Simulation summary

crystal & space group & system & theory & remark & smallest-magnitude principal value of the ²⁹Si hyperfine tensor [MHz] & intermediate-magnitude principal value of the ²⁹Si hyperfine tensor [MHz] & ²⁹Si principal hyperfine coupling constant of largest magnitude [MHz] \\
\hline
low quartz (SiO₂) & - & rhenium dopant on a silicon site, charge 0, spin 1/2, about C2 symmetry, nucleus: Si with 4 O at 1.60 to 1.63 Å, 3.13 Å from the atom with the most spin, mean of 2 alike & DFT-HSE06 & the isotropic part lacks core polarization & -2.78 & -3.30 & -5.49 \\
diamond cubic Si & Fd-3m & In on Si's site next to interstitial Ni, charge 0, spin 1/2, about Cs symmetry, nucleus: Si with 4 Si at 2.34 to 2.36 Å, 4.51 Å from the atom with the most spin, mean of 2 alike & DFT-HSE06 & rough, as it's sensitive to the k-mesh; the isotropic part lacks core polarization & -4.37 & -5.16 & -10.2 \\
4H-SiC & - & scandium–fluorine defect pair (Sc_Si–Fᵢ), 4H polytype, charge +1, spin 1/2, on the quasi-cubic site of Si, about Cs symmetry, nucleus: Si with 4 C at 1.84 to 1.97 Å and 1 Sc at 2.60 Å, 1.88 Å from the atom with the most spin & DFT-HSE06 & the isotropic part lacks core polarization & 18.5 & 21.4 & 23.1 \\
β-Si₃N₄ & P6₃/m, hexagonal & rhenium dopant on a silicon site, charge +1, spin 1, about Cs symmetry, nucleus: Si with 4 N at 1.71 to 1.75 Å, 3.15 Å from the atom with the most spin & DFT-HSE06 & the isotropic part lacks core polarization & -8.45 & -8.58 & -12.3 \\